Simulation summary

| formula | symmetry | system | method | remark | highest-frequency Γ mode without LO–TO splitting [cm^-1] |
|---|---|---|---|---|---|
| MgHf3N | Pm-3m | - | PET-OMat-S (machine-learned potential) | without LO-TO splitting | 521 |
| YPd2Zn3 | P6/mmm | - | PET-OMAD-S (machine-learned potential) | without LO-TO splitting | 259 |
| Y3Tl | Pm-3m | +0.75% biaxial strain parallel to (111) | LDA | without LO-TO splitting | 178 |
| Be2Zn5S7 | R3m | - | PET-OMAD-S (machine-learned potential) | without LO-TO splitting | 607 |
| P2Te3 | C2/m | - | rev-vdW-DF2 | doubtful: it relaxed to a cell whose proportions differ from the given one's by over 8%; without LO-TO splitting | 288 |
| Cd2HgZn2Te5 | I-4m2 | - | PBEsol | without LO-TO splitting | 182 |
| NbAl5 | R32 | - | HSEsol | without LO-TO splitting | 393 |
| LuZrSi2 | Amm2 | - | PET-OMat-S (machine-learned potential) | without LO-TO splitting | 358 |
| Ga7P3As4 | R3m | - | MACE-MPA-0 (machine-learned potential) | without LO-TO splitting | 353 |
| MnIr2Ge | Fm-3m | - | vdW-DF2 | without LO-TO splitting | 203 |
| LaCo2Zn2 | I4/mmm | - | MACE-MPA-0 (machine-learned potential) | without LO-TO splitting | 243 |
| MnFe7 | I4/mmm | - | PET-OMat-S (machine-learned potential) | without LO-TO splitting | 296 |
| Ba2Ru2O7 | Fd-3m | - | SevenNet-0 (machine-learned potential) | without LO-TO splitting | 479 |
| Ru2CoAl4 | P4/mmm | - | MACE-MPA-0 (machine-learned potential) | without LO-TO splitting | 355 |
| Y2Pt2O5 | P42/m | - | PBEsol | without LO-TO splitting | 635 |
| Sc2Rh4ZnAl | R-3m | - | PET-OMat-S (machine-learned potential) | without LO-TO splitting | 283 |
| NbCr5Mo6 | Immm | - | PET-OMat-S (machine-learned potential) | without LO-TO splitting | 287 |
| Cu5Zn4In | P4/mmm | - | PBEsol | without LO-TO splitting | 206 |
| C8H4I2O2 | C2/c | - | rVV10 | without LO-TO splitting | 3202 |
| Pt5FeZn4 | P4/mmm | - | PET-OMat-S (machine-learned potential) | without LO-TO splitting | 243 |
| ZnCu3O4 | Pm-3n | - | SevenNet-l3i5 (machine-learned potential) | without LO-TO splitting | 531 |
| LaAu4In2 | I4/mmm | - | PET-MAD-S 1.6 (machine-learned potential) | without LO-TO splitting | 200 |
| W5Ni | Cmmm | - | SevenNet-l3i5 (machine-learned potential) | without LO-TO splitting | 194 |
| Fe5Pt6Pd | Cmmm | - | PET-OMat-S (machine-learned potential) | without LO-TO splitting | 240 |